According to transition-state theory on r2SCAN+rVV10 (no better than guessing on published processes), the initial uptake of bis(ethylcyclopentadienyl)ruthenium after the inhibitor bis(dimethylamino)dimethylsilane (100 Pa; a full layer wherever it stays) on TiN(111), with a full layer of O in the places of the next N, and H on one O in three versus methylated amorphous SiO2 (a model of SiOCH), with 2.8 Si-CH3 and 1.4 OH per nm² (precursor at 10 Pa) (remark: this method missed its lab check on sticking probabilities; first steps on ideal surfaces, not a film's selectivity; one patch of a glass that a learned potential made; the limits are for a further step that takes 1 s or no time; the slab may have a lower form; this approach missed its lab check on selectivity; uptake on SiOCH may be too high; uptake on oxidised TiN is rough) has a lower limit of log10 of the uptake rate on oxidized TiN over that on SiOCH at 150 °C of 11.5 and an upper limit of the base-10 logarithm of the uptake rate on oxidised TiN relative to SiOCH at 150 °C of 28.1.